Relaxed structures from a DFT study of these cases:
- tricarbonyl(trimethylenemethane)ruthenium adsorbed on 4H-SiC(0001), with one H on each top Si atom
- the reaction Ru(tmm)(CO)3 → Ru(tmm)(CO)2* + CO (Ru(tmm)(CO)3 = tricarbonyl(trimethylenemethane)ruthenium) on 4H-SiC(0001), with one H on each top Si atom
- the reaction Si-H* + Ru(tmm)(CO)3 → Si-Ru(CO)3(tmm·H)* (Ru(tmm)(CO)3 = tricarbonyl(trimethylenemethane)ruthenium) on 4H-SiC(0001), with one H on each top Si atom

They can include metastable forms and reference structures, such as a clean host or a free molecule. Learned potentials proposed many of the starting structures, and made any amorphous part.

A slab (C54H30O2RuSi48), relaxed in r2SCAN+rVV10 with the first 36 atoms held:
135
Lattice="10.6518 0 0 -5.3259 9.2248 0 0 0 30" pbc="T T F"
H 0 0 6
H 5.326 0 6
H 2.663 1.537 6
H 7.989 1.537 6
H 0 3.075 6
H 5.326 3.075 6
H -2.663 4.612 6
H 2.663 4.612 6
H 0 6.15 6
H 5.326 6.15 6
H -2.663 7.687 6
H 2.663 7.687 6
C 0 0 7.098
C 5.326 0 7.098
C 2.663 1.537 7.098
C 7.989 1.537 7.098
C 0 3.075 7.098
C 5.326 3.075 7.098
C -2.663 4.612 7.098
C 2.663 4.612 7.098
C 0 6.15 7.098
C 5.326 6.15 7.098
C -2.663 7.687 7.098
C 2.663 7.687 7.098
Si 3.551 0 7.729
Si 8.877 0 7.729
Si 0.888 1.537 7.729
Si 6.214 1.537 7.729
Si -1.775 3.075 7.729
Si 3.551 3.075 7.729
Si 0.888 4.612 7.729
Si 6.213 4.612 7.729
Si -1.775 6.15 7.729
Si 3.551 6.15 7.729
Si -4.438 7.687 7.729
Si 0.888 7.687 7.729
C 8.876 0 9.617
C 0.887 1.536 9.616
C 6.213 1.538 9.616
C -1.776 3.076 9.616
C 3.551 3.075 9.616
C 0.889 4.612 9.616
C 6.213 4.613 9.618
C -1.775 6.149 9.616
C 3.551 6.15 9.618
C -4.438 7.687 9.617
C 0.889 7.687 9.617
C -1.775 9.224 9.616
Si 5.326 0 10.244
Si 2.663 1.537 10.242
Si 7.988 1.538 10.245
Si 0 3.075 10.243
Si 5.325 3.076 10.246
Si -2.663 4.613 10.247
Si 2.664 4.613 10.246
Si 0.001 6.15 10.245
Si 5.326 6.15 10.248
Si -2.663 7.686 10.245
Si 2.664 7.687 10.248
Si 5.325 9.224 10.246
C 5.326 0 12.126
C 2.663 1.537 12.122
C 7.987 1.538 12.126
C -0.001 3.075 12.123
C 5.325 3.076 12.131
C -2.664 4.614 12.132
C 2.664 4.613 12.131
C 0.002 6.15 12.127
C 5.326 6.151 12.136
C -2.663 7.685 12.129
C 2.665 7.687 12.134
C 5.324 9.223 12.131
Si 1.777 0.001 12.758
Si 7.101 0.001 12.763
Si -0.889 1.539 12.76
Si 4.437 1.536 12.76
Si 1.774 3.072 12.757
Si 7.101 3.074 12.764
Si -0.886 4.612 12.761
Si 4.439 4.613 12.768
Si 1.775 6.15 12.767
Si -3.551 6.151 12.768
Si -0.886 7.687 12.762
Si 4.438 7.687 12.773
C 1.779 0.001 14.643
C -0.89 1.54 14.647
C 4.437 1.536 14.648
C 1.773 3.07 14.641
C -0.885 4.612 14.649
C 7.1 0.002 14.652
C 7.1 3.074 14.656
C 4.439 4.614 14.67
C 1.775 6.149 14.659
C -3.552 6.151 14.673
C -0.886 7.687 14.652
C 4.439 7.688 14.681
Si 0.009 0.014 15.27
Si 5.325 0.001 15.27
Si 2.662 1.538 15.267
Si 7.99 1.536 15.274
Si 0.001 3.074 15.269
Si 5.325 3.066 15.276
Si -2.656 4.606 15.269
Si 2.654 4.603 15.269
Si -0.002 6.149 15.276
Si 5.325 6.149 15.268
Si -2.658 7.698 15.274
Si 2.652 7.691 15.283
H 0.041 0.054 16.747
H 2.638 4.556 16.747
H 5.324 0.001 16.76
H 2.659 1.538 16.756
H 7.994 1.535 16.764
H 5.31 3.049 16.762
H 0.004 3.074 16.759
H -2.633 4.594 16.755
H -0.009 6.148 16.766
H 5.389 6.103 16.813
H -2.653 7.723 16.76
H 2.629 7.707 16.769
H 6.732 3.891 18.435
H -2.674 6.068 18.43
Ru 5.105 6.275 18.673
C 3.308 5.74 18.845
C 4.67 8.097 18.842
O 2.232 5.447 19.135
O 4.386 9.176 19.13
C 6.096 4.301 19.21
C -3.346 6.411 19.206
H 5.433 3.601 19.703
H -3.073 7.337 19.698
C 6.539 5.45 19.922
C 5.529 6.032 20.77
H 4.835 5.374 21.28
H 5.75 6.963 21.279

A slab (C54H30O2RuSi48), relaxed in r2SCAN+rVV10 with the first 36 atoms held:
135
Lattice="10.6518 0 0 -5.3259 9.2248 0 0 0 30" pbc="T T F"
H 0 0 6
H 5.326 0 6
H 2.663 1.537 6
H 7.989 1.537 6
H 0 3.075 6
H 5.326 3.075 6
H -2.663 4.612 6
H 2.663 4.612 6
H 0 6.15 6
H 5.326 6.15 6
H -2.663 7.687 6
H 2.663 7.687 6
C 0 0 7.098
C 5.326 0 7.098
C 2.663 1.537 7.098
C 7.989 1.537 7.098
C 0 3.075 7.098
C 5.326 3.075 7.098
C -2.663 4.612 7.098
C 2.663 4.612 7.098
C 0 6.15 7.098
C 5.326 6.15 7.098
C -2.663 7.687 7.098
C 2.663 7.687 7.098
Si 3.551 0 7.729
Si 8.876 0 7.729
Si 0.888 1.537 7.729
Si 6.214 1.537 7.729
Si -1.775 3.075 7.729
Si 3.551 3.075 7.729
Si 0.888 4.612 7.729
Si 6.214 4.612 7.729
Si -1.775 6.15 7.729
Si 3.551 6.15 7.729
Si -4.438 7.687 7.729
Si 0.888 7.687 7.729
C 3.55 -0.001 9.616
C 8.877 0 9.616
C 0.887 1.536 9.617
C 6.213 1.538 9.616
C -1.775 3.076 9.616
C 3.55 3.075 9.617
C 0.889 4.612 9.617
C 6.214 4.613 9.618
C 3.552 6.149 9.618
C -1.774 6.15 9.617
C -4.438 7.686 9.618
C 0.889 7.687 9.616
Si 5.326 0 10.243
Si 2.662 1.537 10.245
Si 7.989 1.538 10.243
Si 0 3.075 10.245
Si 5.325 3.076 10.247
Si -2.662 4.614 10.246
Si 2.665 4.612 10.248
Si 0.002 6.15 10.245
Si 5.326 6.149 10.248
Si -2.663 7.686 10.247
Si 2.664 7.687 10.247
Si -5.326 9.224 10.246
C 5.325 0 12.123
C 2.662 1.537 12.126
C 7.99 1.538 12.122
C 0.001 3.075 12.126
C 5.325 3.076 12.132
C -2.662 4.614 12.13
C 2.665 4.612 12.134
C 0.002 6.15 12.127
C 5.326 6.149 12.136
C -2.664 7.686 12.132
C 2.665 7.687 12.131
C 5.325 9.223 12.131
Si 1.775 0.001 12.765
Si 7.1 0.003 12.757
Si -0.888 1.538 12.76
Si 4.437 1.535 12.76
Si 1.775 3.073 12.764
Si 7.103 3.074 12.759
Si -0.886 4.613 12.763
Si 4.439 4.612 12.773
Si -3.55 6.149 12.769
Si 1.775 6.15 12.767
Si -0.885 7.687 12.761
Si 4.439 7.687 12.768
C 7.099 0.005 14.642
C -0.889 1.539 14.649
C 4.436 1.535 14.647
C 7.105 3.073 14.643
C -0.885 7.687 14.649
C 1.774 0.001 14.656
C 1.775 3.073 14.652
C -0.886 4.613 14.652
C 4.439 4.612 14.682
C 7.101 6.148 14.673
C 1.775 6.15 14.659
C 4.439 7.686 14.67
Si -0.001 0.009 15.276
Si 5.327 0.001 15.27
Si 2.665 1.539 15.275
Si 7.988 1.537 15.267
Si 0 3.074 15.271
Si 5.336 3.061 15.27
Si 2.653 4.609 15.284
Si 7.994 4.601 15.275
Si -0.001 6.15 15.276
Si 5.325 6.151 15.268
Si -2.656 7.694 15.269
Si 2.654 7.696 15.27
H 5.368 3.021 16.748
H 2.638 7.741 16.747
H 5.33 0 16.759
H 10.636 0.026 16.762
H 2.668 1.54 16.765
H 7.986 1.536 16.757
H -0.001 3.072 16.761
H 2.629 4.595 16.77
H 7.999 4.575 16.76
H -0.009 6.152 16.766
H 5.391 6.197 16.813
H -2.632 7.706 16.754
H -2.665 6.231 18.419
H -3.902 8.414 18.429
Ru 5.114 6.039 18.676
C 4.668 4.218 18.844
C 3.323 6.588 18.856
O 4.379 3.14 19.13
C -3.334 5.891 19.199
O 2.252 6.893 19.152
C -4.536 8.006 19.206
H 7.589 4.966 19.691
H 5.458 8.709 19.703
C 6.558 6.856 19.918
C 5.549 6.28 20.771
H 5.768 5.348 21.278
H 4.862 6.941 21.284

A slab (C54H30O2RuSi48), relaxed in r2SCAN+rVV10 with the first 36 atoms held:
135
Lattice="10.6518 0 0 -5.3259 9.2248 0 0 0 30" pbc="T T F"
H 0 0 6
H 5.326 0 6
H 2.663 1.537 6
H 7.989 1.537 6
H 0 3.075 6
H 5.326 3.075 6
H -2.663 4.612 6
H 2.663 4.612 6
H 0 6.15 6
H 5.326 6.15 6
H -2.663 7.687 6
H 2.663 7.687 6
C 0 0 7.098
C 5.326 0 7.098
C 2.663 1.537 7.098
C 7.989 1.537 7.098
C 0 3.075 7.098
C 5.326 3.075 7.098
C -2.663 4.612 7.098
C 2.663 4.612 7.098
C 0 6.15 7.098
C 5.326 6.15 7.098
C -2.663 7.687 7.098
C 2.663 7.687 7.098
Si 3.551 0 7.729
Si 8.877 0 7.729
Si 0.888 1.537 7.729
Si 6.214 1.537 7.729
Si -1.775 3.075 7.729
Si 3.551 3.075 7.729
Si 0.888 4.612 7.729
Si 6.213 4.612 7.729
Si -1.775 6.15 7.729
Si 3.551 6.15 7.729
Si -4.438 7.687 7.729
Si 0.888 7.687 7.729
C 3.55 -0.001 9.616
C 8.877 0 9.616
C 0.887 1.537 9.616
C 6.213 1.538 9.616
C -1.775 3.076 9.615
C 3.55 3.075 9.617
C 0.889 4.612 9.617
C 6.213 4.613 9.617
C 3.551 6.149 9.618
C -1.775 6.15 9.616
C -4.439 7.686 9.618
C 0.889 7.687 9.616
Si 5.325 0 10.243
Si 10.651 -0.001 10.246
Si 2.662 1.537 10.245
Si 7.989 1.538 10.242
Si 0 3.075 10.244
Si 5.325 3.076 10.247
Si -2.663 4.614 10.246
Si 2.664 4.612 10.248
Si 0.001 6.15 10.245
Si 5.326 6.149 10.248
Si -2.663 7.686 10.247
Si 2.664 7.687 10.246
C 5.325 0 12.123
C 2.662 1.537 12.126
C 7.989 1.538 12.122
C 0 3.075 12.126
C 5.324 3.077 12.131
C -2.663 4.614 12.129
C 2.665 4.612 12.134
C 0.001 6.15 12.127
C 5.326 6.149 12.136
C -2.664 7.686 12.132
C 2.664 7.687 12.131
C 5.325 9.223 12.131
Si 1.775 0.001 12.765
Si 7.1 0.003 12.757
Si -0.889 1.539 12.76
Si 4.437 1.536 12.761
Si 1.775 3.074 12.763
Si 7.103 3.074 12.758
Si -0.886 4.613 12.762
Si 4.438 4.613 12.774
Si -3.551 6.149 12.769
Si 1.775 6.15 12.766
Si -0.886 7.687 12.761
Si 4.439 7.687 12.768
C 7.098 0.005 14.641
C -0.889 1.539 14.649
C 4.436 1.535 14.648
C 7.104 3.073 14.642
C -0.885 7.687 14.649
C 1.774 0.001 14.656
C 1.774 3.073 14.652
C -0.886 4.613 14.652
C 4.439 4.612 14.683
C 7.1 6.148 14.673
C 1.775 6.151 14.657
C 4.439 7.686 14.669
Si -0.001 0.009 15.277
Si 5.327 0.001 15.27
Si 2.664 1.539 15.275
Si 7.988 1.537 15.267
Si -0.001 3.074 15.271
Si 5.336 3.061 15.271
Si 2.652 4.61 15.283
Si 7.994 4.601 15.274
Si -0.002 6.151 15.275
Si 5.325 6.152 15.269
Si -2.656 7.693 15.269
Si 2.653 7.697 15.268
H 5.371 3.022 16.749
H 2.636 7.741 16.746
H 5.33 0 16.759
H 10.636 0.024 16.763
H 2.667 1.54 16.765
H 7.985 1.536 16.756
H -0.002 3.073 16.761
H 2.626 4.597 16.769
H 7.999 4.574 16.759
H -0.008 6.152 16.765
H 5.39 6.199 16.813
H -2.632 7.705 16.754
H -2.672 6.193 18.418
H -3.876 8.394 18.445
Ru 5.103 6.044 18.674
C 4.61 4.234 18.826
C 3.325 6.634 18.863
O 4.288 3.162 19.098
C -3.348 5.856 19.194
O 2.265 6.964 19.167
C -4.514 7.991 19.221
H 7.56 4.921 19.677
H 5.493 8.7 19.724
C 6.561 6.827 19.922
C 5.543 6.26 20.771
H 5.748 5.321 21.271
H 4.868 6.929 21.291

A slab (C54H30O2RuSi48), relaxed in r2SCAN+rVV10 with the first 36 atoms held:
135
Lattice="10.6518 0 0 -5.3259 9.2248 0 0 0 30" pbc="T T F"
H 0 0 6
H 5.326 0 6
H 2.663 1.537 6
H 7.989 1.537 6
H 0 3.075 6
H 5.326 3.075 6
H -2.663 4.612 6
H 2.663 4.612 6
H 0 6.15 6
H 5.326 6.15 6
H -2.663 7.687 6
H 2.663 7.687 6
C 0 0 7.098
C 5.326 0 7.098
C 2.663 1.537 7.098
C 7.989 1.537 7.098
C 0 3.075 7.098
C 5.326 3.075 7.098
C -2.663 4.612 7.098
C 2.663 4.612 7.098
C 0 6.15 7.098
C 5.326 6.15 7.098
C -2.663 7.687 7.098
C 2.663 7.687 7.098
Si 3.551 0 7.729
Si 8.876 0 7.729
Si 0.888 1.537 7.729
Si 6.214 1.537 7.729
Si -1.775 3.075 7.729
Si 3.551 3.075 7.729
Si 0.888 4.612 7.729
Si 6.214 4.612 7.729
Si -1.775 6.15 7.729
Si 3.551 6.15 7.729
Si -4.438 7.687 7.729
Si 0.888 7.687 7.729
C 8.876 0 9.617
C 0.887 1.536 9.616
C 6.213 1.538 9.617
C -1.776 3.076 9.616
C 3.551 3.075 9.616
C 0.889 4.612 9.616
C 6.214 4.613 9.618
C -1.774 6.149 9.617
C 3.552 6.15 9.618
C -4.438 7.687 9.618
C 0.889 7.687 9.617
C -1.775 9.223 9.616
Si 5.326 0 10.245
Si 2.663 1.537 10.243
Si 7.988 1.538 10.245
Si 0 3.075 10.243
Si 5.326 3.076 10.246
Si -2.663 4.613 10.247
Si 2.664 4.613 10.247
Si 0.002 6.15 10.245
Si 5.326 6.15 10.248
Si -2.662 7.686 10.246
Si 2.665 7.687 10.248
Si 5.325 9.223 10.247
C 5.326 -0.001 12.126
C 2.664 1.536 12.122
C 7.988 1.538 12.126
C -0.001 3.075 12.123
C 5.325 3.076 12.131
C -2.663 4.613 12.132
C 2.665 4.612 12.131
C 0.002 6.15 12.127
C 5.326 6.151 12.136
C -2.662 7.685 12.13
C 2.665 7.687 12.134
C 5.325 9.223 12.132
Si 1.777 0 12.759
Si 7.101 0.001 12.764
Si -0.889 1.539 12.76
Si 4.438 1.536 12.76
Si 1.774 3.072 12.757
Si 7.101 3.074 12.765
Si -0.885 4.612 12.761
Si 4.439 4.613 12.768
Si 1.775 6.15 12.767
Si -3.55 6.151 12.769
Si -0.886 7.687 12.763
Si 4.439 7.687 12.774
C 1.779 0.001 14.643
C -0.889 1.54 14.647
C 4.437 1.536 14.649
C 1.773 3.07 14.642
C -0.885 4.612 14.65
C 7.101 0.002 14.652
C 7.1 3.074 14.656
C 4.439 4.613 14.67
C 1.775 6.149 14.659
C -3.551 6.151 14.673
C -0.886 7.687 14.652
C 4.439 7.687 14.682
Si 0.01 0.014 15.27
Si 5.326 0.001 15.271
Si 2.662 1.538 15.267
Si 7.991 1.536 15.275
Si 0.001 3.074 15.27
Si 5.325 3.066 15.276
Si -2.656 4.606 15.269
Si 2.654 4.603 15.27
Si -0.001 6.149 15.276
Si 5.326 6.148 15.269
Si -2.658 7.698 15.275
Si 2.653 7.69 15.284
H 0.042 0.054 16.748
H 2.638 4.557 16.747
H 5.325 0.003 16.761
H 2.66 1.538 16.757
H 7.994 1.535 16.764
H 5.31 3.048 16.762
H 0.004 3.074 16.759
H -2.633 4.593 16.755
H -0.009 6.147 16.766
H 5.391 6.103 16.813
H -2.653 7.723 16.76
H 2.629 7.706 16.77
H 6.74 3.883 18.43
H -2.669 6.063 18.424
Ru 5.111 6.264 18.674
C 3.314 5.727 18.848
C 4.672 8.087 18.843
O 2.24 5.433 19.14
O 4.386 9.165 19.13
C 6.105 4.293 19.206
C -3.339 6.405 19.203
H 5.444 3.592 19.7
H -3.064 7.329 19.697
C 6.549 5.441 19.92
C 5.54 6.021 20.77
H 4.848 5.361 21.281
H 5.761 6.952 21.278
